Simulation summary

crystal; symmetry; functional; remark; magnetic moment [μB/atom]
IrY3; Pnma; r2SCAN; -; 0.0
BaC2O2N2; R-3c; r²SCAN+rVV10; -; 0.0
BrLaO; P4/nmm; r²SCAN+rVV10; -; 0.0
Ca2GaNbO6; R3; r2SCAN; -; 0.0
BeO10Si4Zn; P2; r2SCAN; -; 0.0
Li2P2Ru; P4/mbm; r2SCAN; the magnetic order is undecided; 0.0
Au3Cu2Sr; P6/mmm; PBEsol; -; 0.0
K2MgTe2; Ibam; r²SCAN+rVV10; -; 0.0